Crystal & Symmetry & System & Functional & Remark & Calculated energy gap [eV] & experimental value \\
\hline
AlMn$_2$ & Fd$\bar{3}$m & - & PBEsol & - & 0.00 & - \\
V2AlAs3 & Cm & - & r2SCAN+rVV10 & - & 0.00 & - \\
FeBaTe$_3$ & Cmce & - & r2SCAN & - & 0.00 & - \\
Ta$_2$O$_3$ & R$\bar{3}$ & - & HSE06 & - & 0.97 & - \\
Cu2Se & P4212 & - & HSE06 & - & 0.00 & Cu2Se (phase not stated): band gap 1.2 eV (298 K, direct) \\
RuP & Pnma & - & HSE06 & - & 0.00 & - \\
SbBF$_8$ & Cmcm & - & G0W0 with spin-orbit coupling & - & 10.01 & - \\
wurtzite-stannite copper magnesium tin sulfide & - & - & HSE06 & - & 1.56 & Cu2MgSnS4 (I-42m): band gap 1.6 eV \\
YZr3O3N3 & I213 & - & HSE06 & - & 3.40 & - \\
GaIr$_3$Mn$_4$ & Pmmm & - & r2SCAN & - & 0.00 & - \\
HfZrSe2S2 & P2/m & - & HSE06 & - & 1.14 & - \\
TiMoSi2 & Pnma & no spin & r2SCAN & - & 0.00 & - \\
CsInI4 & P21/c & - & HSEsol & - & 3.18 & - \\
MgB2O4 & C2/c & - & HSE06 & - & 6.51 & - \\
Nb$_2$Fe$_2$YCa$_2$NaO$_{12}$ & Cc & - & r2SCANh & - & 2.22 & - \\
dialuminum triselenide & R$\bar{3}$c & - & r2SCAN & - & 1.90 & Al2Se3 (α): band gap 3.1 eV \\
GaAlI4 & P21/c & - & HSE06 & - & 3.83 & - \\
aluminium monotelluride & R3m & - & r2SCAN & - & 1.40 & - \\
V$_2$ZrS$_5$ & P2$_1$/m & - & r2SCAN+rVV10 & - & 0.00 & - \\
V$_3$Nb$_3$S$_8$ & Pmm2 & - & HSE06 & - & 0.73 & - \\
NaNiCoVO6 & C2 & - & r2SCAN+U & - & 1.08 & - \\
Sc$_4$N$_3$ & Cmmm & nonmagnetic calculation & r2SCAN & - & 0.00 & - \\
Sc2GeTe & R-3m & - & HSE06 & - & 0.00 & - \\
Al$_2$Ni$_4$O$_7$ & P$\bar{3}$m1 & - & r2SCAN+U+rVV10 & - & 1.93 & - \\
Al$_8$Fe$_3$Cr & P4$_2$/mnm & - & r2SCAN & - & 0.00 & - \\
FeNaGeO$_4$ & Pnma & - & HSE06 & - & 2.87 & - \\
orthorhombic beryllium silicon nitride & Pna2$_1$ & - & GW (G0W0 from r2SCAN) & - & 7.41 & - \\
PbInTe & R-3m & - & HSE06 with spin-orbit coupling & - & 0.00 & - \\
CaNb3O6 & Immm & - & HSE06 & - & 0.47 & - \\
ReNaO$_3$ & P4/mbm & - & HSE06 & - & 0.00 & - \\
SmFeCo3B & P6/mmm & - & r2SCAN & 4f levels left out & 0.00 & - \\
InW$_3$ & P4/nmm & - & r2SCAN & - & 0.00 & - \\